Computed values

AM05 gives a B dopant on a C site in Ti2AlC MAX phase (space group P63/mmc) (1 in 8) (remark: doubtful: it includes the strain energy of another functional's geometry) a substitutional energy of 1.5 eV.
PBE predicts that Sb substituting for Ge in V6OsGe (space group Pm-3) (1 in 4) has a substitutional energy of 0.9 eV.
SevenNet-l3i5 (machine-learned potential) predicts that a P dopant on an O site (site 1 of 4) in Sn3GeO8 (space group Pmmm) (1 in 16) has a substitutional energy of 5.1 eV.
LDA gives F substituting for O (3-fold site) in InCu7O4 (space group C2/m) (1 in 8) (remark: doubtful: it includes the strain energy of another functional's geometry) a substitutional energy of 0.3 eV.
rev-vdW-DF2 predicts that a Br dopant on a Se site (next to 2 Nb and 1 W) in NbWS3Se (space group P1) (1 in 4) (remark: doubtful: it includes the strain energy of another functional's geometry) has a substitutional energy of -0.6 eV.
PET-OMat-S (machine-learned potential) gives a P dopant on a Ge site in Si7Ge (space group P-43m) (1 in 4) a substitutional energy of 0.0 eV.
r2SCAN predicts that an As dopant on a Ge site (next to 3 Ge and 1 Si) in Ge3Si (space group P2/m) (1 in 24) has a substitutional energy of 0.5 eV.
PBEsol gives an In dopant on a Mo site in a sheet of MoS2 (1 in 12) a substitutional energy of 5.5 eV.
r2SCAN gives a P dopant on a Si site (next to 4 Si) in SnSi7 (space group P-43m) (1 in 28) a substitutional energy of 0.5 eV.
PBEsol gives In substituting for Ga (next to 6 Ga, 2 Hf and 4 Ti) in HfTiGa4 (space group I-4m2) (1 in 16) a substitutional energy of 0.7 eV.
PET-OMat-S (machine-learned potential) predicts that I substituting for Se in a sheet of GePtS2Se2 (1 in 12) has a substitutional energy of 0.5 eV.
optB88-vdW gives a Sb dopant on a Te site in MoReS3Te (space group P3m1) (1 in 4) (remark: doubtful: it includes the strain energy of another functional's geometry) a substitutional energy of -0.2 eV.